| Compound | Symmetry | System | Method | Remark | Result | experimental value |
|---|---|---|---|---|---|---|
| C₁₂H₄F₄Cl₂Se₂ | #2 | -0.5% uniaxial strain along [010] | rVV10 | - | volume 13.2 Å³/atom | - |
| Ca₃TiN₃ | #63 | - | SevenNet-l3i5 (machine-learned potential) | - | volume 16.6 Å³/atom | - |
| MnNiGe₄ | #123 | - | PET-OMat-S (machine-learned potential) | - | shear modulus (Hill average) 41.16 GPa; Young's modulus (Hill average) 109.8 GPa; elastic constant C11 152.9 GPa; elastic constant C12 106.3 GPa; elastic constant C13 63.68 GPa; elastic constant C33 223.5 GPa | - |
| BaVO3 | Pm-3m | - | LAK | - | density of states within about 0.2 eV of the Fermi level 0.298 states/eV per atom; spin polarisation near the Fermi level 99.87 % | - |
| ZnTe | P6422 | -1% biaxial strain in the (10-10) plane | TASK | - | hole mass (harmonic mean over directions) 0.256 m_e | unstrained ZnTe (zinc blende, F-43m): hole mass = 0.6 m_e (single value) |
| In5Ga3Se7S | P3m1 | +0.8% biaxial strain in the (0001) plane | GW (G0W0@PBEsol) | - | calculated band gap 1.12 eV | - |
| Co₃Ni₅ | #25 | - | optB88-vdW | doubtful: it includes the strain energy of another functional's geometry | formation energy 0.01 eV/atom | - |
| VNi2Pb | P21/m | - | r2SCAN | - | mean distance from the Pb site to its 11 nearest neighbours 2.929 Å | - |
| CSe₂ (carbon diselenide) | #136 | started as P41212 | DD-r2SCANH | - | calculated band gap 4.49 eV | - |
| LN-type zinc metastannate | - | +1.2% uniaxial strain along [1-100] | DSH | - | calculated band gap 3.97 eV | unstrained ZnSnO3 (R3c): band gap = 3.4 eV |
| InAlWO₆ | #163 | -1.2% biaxial strain in the (11-20) plane | r2SCAN | - | electron effective mass 1.08 m_e | - |
| Hf2SnS4Se2 | P3m1 | at 2 GPa | vdW-DF-cx | - | calculated band gap 0.50 eV | - |